crystal & space group & system & method & work function [eV] \\
\hline
Zr4PtCu & - & (100) film, about 10 Å thick, with Ti for the outermost Zr & r2SCAN meta-GGA & 3.62 \\
LaPd$_2$Ga$_2$(100) surface & P4/nmm & thickness t = 8.8 Å & r2SCAN meta-GGA & 3.91 \\
CrMn$_2$Ni(110) surface & Fm$\bar{3}$m & thickness t = 4.0 Å & r2SCAN meta-GGA & 4.18 \\
Sc$_2$NiGa & - & (110) thin film, approximately 9 Å thick, indexed in the ordered unit cell, with Cu on the outermost Ni sites & r2SCAN meta-GGA & 3.83 \\
Li$_2$CdSb & - & (110) thin film, thickness t ≈ 7 Å & MS-B86bl & 3.74 \\
Zr$_3$As$_2$(001) surface & Pnma & thickness t = 10.1 Å & DFT (PBEsol) & 3.96 \\
SrMoF$_6$(110) surface & Fm$\bar{3}$m & thickness t = 9.2 Å & DFT (PBEsol) & 4.28 \\
MoRu$_3$Al$_2$(110) surface & P4/mmm & thickness t = 4.2 Å & HSE06 hybrid DFT & 4.80 \\
Rh$_5$Sn(010) surface & C2/m & thickness t = 7.8 Å & MVS & 4.88 \\
Cu$_5$P$_2$(010) surface & Ibam & thickness t = 11.1 Å & r2SCAN+D3(BJ)-ATM & 4.53 \\
RuNi2Cu2 & R-3m & (11-20) surface, 7.7 Å film & WC & 4.37 \\
Nb4Mo & I4/m & (110) surface, 10.3 Å film & DFT-LDA & 3.41 \\
TiZn$_3$ & - & (0001) thin film, thickness t ≈ 8 Å & DFT (PBEsol) & 4.06 \\
ScHfCu(110) surface & I4mm & thickness t = 4.4 Å & HSE06 hybrid DFT & 3.40 \\
Fe$_5$Co$_3$(100) surface & I4/mmm & thickness t = 9.9 Å & HSE06 hybrid DFT & 4.67 \\
LaIrPdGa$_2$(100) surface & P4/nmm & thickness t = 4.3 Å & r2SCAN meta-GGA & 3.46 \\
Pt$_2$Cu & - & (001) thin film, roughly 11 Å in thickness, outermost Pt sites occupied by Ni & r2SCAN meta-GGA & 4.55 \\
Ti$_3$Ru$_2$Pt(101) surface & P4/mmm & thickness t = 5.9 Å & DFT-LDA & 3.53 \\
BaCa(110) surface & P4/nmm & thickness t = 9.9 Å & DFT-LDA & 1.09 \\
TaNbW$_4$(10$\bar{1}$0) surface & P$\bar{3}$m1 & thickness t = 11.7 Å & DFT (PBEsol) & 4.27 \\
Hf$_3$RuZn$_2$(110) surface & P4/mmm & thickness t = 9.1 Å & r2SCAN+SOC & 4.36 \\
Nb$_3$WMo$_6$(010) surface & P2$_1$/m & thickness t = 8.9 Å & r2SCAN meta-GGA & 4.46 \\
YScSb$_2$(11$\bar{2}$0) surface & P$\bar{3}$m1 & thickness t = 12.6 Å & MVS & 4.27 \\
Ir$_2$O$_2$F$_3$(001) surface & C2/c & thickness t = 10.8 Å & r2SCAN meta-GGA & 6.02 \\